Task: estimate the PBEsol result for K2NiF4-type dicalcium silicate (ε_[110] = +1.6%, uniaxial) (remark: without LO-TO splitting).
Answer: highest zone-center phonon 715 cm⁻¹